Calculated properties

[r2SCAN+rVV10] K2Se2 [No. 189]: enthalpy of formation = -1.11 eV atom⁻¹
[HSE06+D3] ZnAlSbTe [P3m1]: enthalpy of formation = -0.34 eV atom⁻¹
[r2SCAN] MnCoSi2 [No. 4]: enthalpy of formation = -0.36 eV atom⁻¹
[r2SCAN] K2CuCl3 [Pnma]: enthalpy of formation = -1.70 eV atom⁻¹